{"compound": "Sn4MoBa12P11", "space_group": "P1", "method": "r²SCAN+rVV10", "remark": "the magnetic order is undecided", "net moment [μB/atom]": 0.11}
{"compound": "NiCe4Sb4", "space_group": "P63/mmc", "method": "DFT-r2SCAN", "remark": "the magnetic order is undecided", "net moment [μB/atom]": 0.00}
{"compound": "WLaCaLiO6", "space_group": "Pc", "method": "DFT-r2SCAN", "net moment [μB/atom]": 0.00}
{"compound": "Pt2RhMg2", "space_group": "I4/mmm", "method": "DFT-PBEsol", "net moment [μB/atom]": 0.00}